According to LAK on r2SCAN geometries, an O atom (bonded to 2 In and 1 Zn at 1.91 to 2.10 Å) in InGaZnO$_{4}$ (amorphous, low density, 4.75 g/cm³) (melt-quench model no. 8, without defects) (remark: such values missed their lab check; a learned potential made the glass) has a quadrupole coupling C_Q of ¹⁷O of 3.46 MHz.
At the DD-PBE0 on HSE06 geometries level, Fe on Al's site in alpha-Al2O3 (space group R-3c) (charge -2, spin 3/2, about C3 symmetry, nucleus: Fe with 6 O at 2.02 to 2.29 Å, part of the defect and with the most spin) (remark: transition-metal guests' couplings missed their lab check; the orbital term is left out, and may be large) shows an isotropic ⁵⁷Fe hyperfine coupling a of -19.2 MHz and an axial ⁵⁷Fe hyperfine coupling b (A∥ = a + 2b) of 1.92 MHz.
At the r2SCAN+rVV10 level, silicon-doped tetragonal-phase ZrO$_{2}$ (P42/nmc), doping level 6.25% of cation sites (in-plane cell vectors of the polar phase's (111) plane scaled by +3% biaxial strain, own orientation of lowest energy, one special quasi-random Zr$_{30}$Si$_{2}$O$_{64}$ cell) (remark: the tetragonal cell is distorted, and is tetragonal only on average) shows an effective coordination number of Si of 4.0, a mean bond length of Si of 1.666 Å, an effective coordination number of Zr of 6.3, a mean bond length of Zr of 2.141 Å, an effective coordination number of O of 2.9 and a mean bond length of O of 2.080 Å.
At the CCSD(T)//PBE0-D3(BJ) level, the gas-phase reaction MoOI2 → MoI2 + O (remark: not checked against measurements) shows a reaction enthalpy at 298 K of 645.5 kJ/mol.